| Formula | Symmetry | Case | Theory | Result | experiment |
|---|---|---|---|---|---|
| Zr2Si3 | No. 43 | - | r2SCAN | density of states within about 0.2 eV of the Fermi energy 0.488 states/eV per atom | - |
| CePdSb | P63/mmc | - | LDA | density of states within about 0.2 eV of the Fermi energy 3.822 states/eV per atom; spin polarization around the Fermi energy 83.46 %; maximum local spin moment 0.817 Bohr magnetons | CePdSb (phase not stated): ordered moment 0.9 μB (for Ce, low temperature) |
| Zn2PdY3 | No. 123 | - | HISS | density of states within about 0.2 eV of the Fermi energy 0.489 states/eV per atom | - |
| HgPb3S4 | No. 123 | - | HSE06 | density of states within about 0.2 eV of the Fermi energy 0.021 states/eV per atom; shear modulus (VRH average) 28.07 GPa; E_VRH 71.89 GPa; C11 86.55 GPa; C12 45.86 GPa; C13 24.86 GPa | - |
| GaV2 | No. 139 | - | HSE06 | density of states within about 0.2 eV of the Fermi energy 0.475 states/eV per atom; average v_F 4.730 10⁵ m/s; shear modulus (VRH average) 103.6 GPa; E_VRH 259.4 GPa; C11 289.5 GPa; C12 148.3 GPa | - |
| CoTeI | Pmmn | at 3 GPa | HSE06 | density of states within about 0.2 eV of the Fermi energy 0.199 states/eV per atom | - |
| Al5MoTi2 | No. 25 | - | r2SCAN | density of states within about 0.2 eV of the Fermi energy 0.532 states/eV per atom | - |
| GaCuPdBa | No. 160 | +1.5% biaxial strain in the (0001) plane | HSE06 | density of states within about 0.2 eV of the Fermi energy 0.508 states/eV per atom; average v_F 6.051 10⁵ m/s; elastic strain energy 5.161 meV atom⁻¹; half-trace of the in-plane stress tensor (compression negative) 2.311 GPa | - |